formula & space group & case & theory & smallest ħω of the three localized P modes in a rigid host lattice [meV] & P LVM energy (middle of 3 modes, fixed host) [meV] & highest of the three localised-mode energies of phosphorus (frozen host) [meV] \\
\hline
niobium trialuminide & I4/mmm & point defect $\mathrm{P_{i}}$, lowest-energy site, P coordinated by 5 Al and 3 Nb, host Al pushed off lattice sites & DFT-r2SCAN & 41 & 44 & 52 \\